Simulation summary

According to DFT (r2SCAN), a Ga atom (bonded to 4 O; 3.22 Å from the defect) at an O vacancy (charge 0; the missing O was bonded to 3 Ga; nearest metals Ga at 1.3 Å, Ga at 1.4 Å, Ga at 3.0 Å, Ga at 3.2 Å and Ga at 3.5 Å) in amorphous GaZnO_x (Ga/Zn = 5/1) (remark: such values missed their lab check; a learned potential made the glass; includes a lasting rearrangement of the glass) has a quadrupole interaction constant C_Q of the ⁷¹Ga nucleus of 13.1 MHz and an asymmetry parameter of the nuclear quadrupole interaction of 0.36.
According to LAK on r2SCAN geometries, a Ga atom (neighbours O at 1.82, 1.97, 2.06 and 2.09 Å; H at 1.57 Å; nearest metal Ga at 3.12 Å; 1.57 Å from the defect) at an O vacancy holding one H (charge -1; as H on metal; the missing O was bonded to 3 Ga; nearest metals Ga at 1.4 Å, Ga at 1.7 Å, Ga at 2.1 Å, Ga at 3.1 Å and Ga at 3.5 Å) in amorphous-phase Ga2O3 (remark: such values missed their lab check; a learned potential made the glass; metals trap two of the electrons) has a quadrupole interaction constant C_Q of the ⁷¹Ga nucleus of -47.4 MHz and an asymmetry parameter of the nuclear quadrupole interaction of 0.20.
According to HSE06 on r2SCAN geometries, a Ga atom (bonded to 4 O; 3.59 Å from the defect) at an O vacancy (charge 0; the missing O was bonded to 2 Ga and 1 Zn; nearest metals Ga at 1.5 Å, Ga at 1.6 Å, Zn at 3.3 Å, Ga at 3.3 Å and Ga at 3.5 Å) in amorphous GaZnO_x (Ga/Zn = 2/1) (remark: such values missed their lab check; a learned potential made the glass) has a quadrupole interaction constant C_Q of the ⁷¹Ga nucleus of -16.1 MHz.